First-principles data

At the r2SCAN meta-GGA level, wurtzite-type AlN with lithium substituted on 16.7% and tantalum on 16.7% of the cation sites (stress-free, one quasi-random Al32Li8Ta8N48 cell, single domain) (remark: the same calculation in r2SCAN+rVV10 missed its lab check; functionals disagree widely) shows a piezoelectric constant d33,f of a clamped film (along c) of 19.15 pm/V.